Q: What does RPBE//rev-vdW-DF2 give for MoOCl4* dissociation to MoOCl3* + Cl* on Cl/Mo(110) with an initial coverage of 8.0 Cl atoms/nm² (1.12 nm² cell) (remark: the layer rearranges into a higher form than its reference, and a lower one may exist; an adsorbed state may be short-lived; only an estimate, as no saddle converged; the reactant is unbound in this method, so this means little; the top lies below the separated reactants or products)?
A: The barrier height from the adsorbed reactant to the transition state is -0.92 eV.

Q: What does r²SCAN+rVV10//rev-vdW-DF2 give for the reaction Ni(dmap)2* → Ni(CH3N(CH3)CH2C(CH3)O)(dmap)* + H* on Ni/Si-terminated NiSi(111) (dmap: 1-dimethylamino-2-propoxide) (remark: the same calculation in rev-vdW-DF2 missed its lab check)?
A: The barrier height from the adsorbed reactant to the transition state is 1.03 eV and the energy of the activated complex relative to the reactant in the gas phase is -1.98 eV.

Task: estimate the RPBE//rev-vdW-DF2 result for the reaction Ru(Me-amd)2(CO)2* → Ru(Me-amd)(CO)2* + Me-amd* on Ru(0001) precovered with 10.1 H per nm² (1.59 nm² cell, Me-amd: N,N'-dimethylacetamidinate) (remark: the search may have missed a lower arrangement of the layer; DFT didn't follow the whole path; the reactant is unbound in this method, so this means little).
Answer: barrier height from the adsorbed reactant to the transition state 0.17 eV

Q: What does optB88-vdW//rev-vdW-DF2 give for the reaction Ti(N(CH3)2)2Cl2* → Ti(N(CH3)2)Cl2* + N(CH3)2* on Si-terminated C54-TiSi2(111) precovered with 17.6 Si per nm² (1.36 nm² cell) (remark: the same calculation in rev-vdW-DF2 missed its lab check on clean surfaces' barriers; the surface itself rearranges; the layer rearranges into a lower form than its reference; the layer has a lower arrangement that the search missed; the saddle has no imaginary mode on a rigid slab; counts from the reactant's rearranged layer; the search may have missed a lower arrangement of the layer; DFT didn't follow the whole path)?
A: The barrier height from the adsorbed reactant to the transition state is 0.09 eV and the E_a of the reverse step, with the products adsorbed apart as the reference is 1.76 eV.

Task: estimate the rev-vdW-DF2 result for HCl* dissociation into Cl* and H* on CO-covered Ir(111) (CO coverage 5.8 nm⁻²) (1.03 nm² cell) (remark: this method missed its lab check on clean surfaces' barriers).
Answer: barrier height from the adsorbed reactant to the transition state 0.05 eV and E_a of the reverse step, with the products adsorbed apart as the reference 0.98 eV

Q: What does RPBE//rev-vdW-DF2 give for the reaction BH3* → BH2* + H* on Cu(111)?
A: The barrier height from the adsorbed reactant to the transition state is 0.60 eV and the energy of the activated complex relative to the reactant in the gas phase is -0.26 eV.

Q: What does optB88-vdW//rev-vdW-DF2 give for the loss of one O atom from adsorbed CFO to the Rh(111) surface, leaving CF* and O* (remark: the same calculation in rev-vdW-DF2 missed its lab check)?
A: The barrier height from the adsorbed reactant to the transition state is 1.57 eV.

Q: What does rev-vdW-DF2 give for the reaction C2H6* → C2H5* + H* on Co/Si-terminated CoSi2(110) (remark: this method missed its lab check)?
A: The barrier height from the adsorbed reactant to the transition state is 0.94 eV and the energy of the activated complex relative to the reactant in the gas phase is 0.68 eV.